compound; system; method; remark; result
α-Al2O3(1-102) after hydroxylation, with 4.1 OH/nm² in terminal and 4.1 OH/nm² in bridging positions; "C atom (in C5H7O2; bonded to O and 2 C; one of 2 alike) of reacted acetylacetone (enol) (split into C5H7O2 (on Al) and H (on O)), coverage 0.82 per nm²"; r2SCAN ΔSCF on r2SCAN+rVV10 geometries; other products may be lower; BE(C 1s) relative to E_vac of the surface prior to adsorption (single-line experimental calibration) 292.32 eV
InGaZnO4 (amorphous, quench rate = 270 K/ps); "O atom (of a hydroxyl; neighbours In at 2.10 Å (which has 5 O), Zn at 2.14 Å (4 O), Zn at 2.23 Å (4 O); H at 0.975 Å; 0.97 Å from the defect) at interstitial H (charge +1; as a hydroxyl; nearest metals Zn at 2.3 Å, Zn at 2.6 Å, In at 2.7 Å, Ga at 2.7 Å and Zn at 2.7 Å), 1 eV broadening, energy scale calibrated to ZnO's measured peak"; r2SCAN with a full core hole; "such values missed their lab check; a learned potential made the glass"; "O K-edge XANES onset energy at σ = 0.25 Mb 533.16 eV; center of gravity of the O K-edge absorption from 528 to 548 eV 539.14 eV; E_peak of the O K-edge absorption (single peak) 537.9 eV"